formula	space group	theory	calculated band gap [eV]
Ba8In8O19	Cm, #8	PBE0	3.23
ordered Ga0.5Al0.5N	Pmc21, #26	G0W0 with spin-orbit coupling	4.86